Computed values

[a collision-limit estimate on r2SCAN-D4//PBE0-D3(BJ)] gas-phase reaction [CoCl2]2 → 2 CoCl2 (remark: not checked against measurements; a ground state's spin is unsure): log10 of an upper bound on the high-pressure rate constant in s⁻¹ (200 °C) = 3.1, log10 of an upper bound on the high-pressure rate constant in s⁻¹ (300 °C) = 5.6, log10 of an upper bound on the high-pressure rate constant in s⁻¹ (400 °C) = 7.4